Computed values

| Crystal | Symmetry | Method | Theoretical band-gap energy [eV] |
|---|---|---|---|
| Na3Mg2Cd4P5 | P3m1 | hybrid DFT (HSE06) | 0.3 |
| AgCl2 | Pbca | DFT-PBE | 0.0 |